Simulation summary

We ran vdW-DF-cx on WNbSe$_2$Te$_2$ [P3m1] and found that its density of states within about 0.2 eV of the Fermi energy is 0.579 states/eV per atom.
When ordered W$_{0.5}$Mo$_{0.5}$Se$_2$ [P$\bar{6}$m2] (+1.6% biaxial strain in the (0001) plane, other dimensions held) is calculated with PET-OMat-S+D3(BJ) (machine-learned potential), the E$_{strained}$ − E$_{unstrained}$ is 6.991 meV per atom and the average in-plane stress (tensile positive) is 3.409 GPa.
When ReTiW$_2$S$_8$ [P3m1] is calculated with PBE+D3(BJ), the calculated band gap is 0.00 eV.
We ran PBEsol on Al$_5$InN$_6$ [Cm] (+2.4% biaxial strain in the (100) plane) and found that its average volume per atom is 11.5 Å^3/atom.
We ran PBEsol on ZnCu$_5$ [P$\bar{3}$m1] (+2.4% biaxial strain in the (11-20) plane) and found that its out-of-plane strain normal to (11$\bar{2}$0) is -1.934 %.
We ran PET-OMat-S (machine-learned potential) on Ni6GaBi [Pmm2] (+3% biaxial strain in the (010) plane) and found that its E$_{strained}$ − E$_{unstrained}$ is 13.02 meV per atom and its average in-plane stress (tensile positive) is 5.852 GPa.
We ran HSE06@PBE on ordered Mg$_{0.25}$Cd$_{0.75}$Te [Cm] and found that its calculated band gap is 1.88 eV.
When trigonal Se [P3$_2$21] is calculated with LDA, the calculated band gap is 0.35 eV. As measured, it has a band gap of 1.8 eV (0 K).
When a two-dimensional (2D) nanosheet of WSSe (+2% uniaxial strain along a shortest lattice vector) is calculated with PBEsol, the electron affinity is 3.71 eV.
When GaTlTe$_2$ [I4/mcm] is calculated with LDA (remark: without LO-TO splitting), the top zone-centre optical mode is 226 cm-1.
When MgTe [Fm$\bar{3}$m] is calculated with PBE+SOC, the calculated band gap is 0.15 eV. Experiment gives MgTe (phase not stated) a band gap of 3.49 eV.
When ordered WS$_{1.75}$Se$_{0.25}$ [Pm] is calculated with PBE+D3(BJ), the hole eff. mass (directional harmonic avg.) is 0.658 mₑ.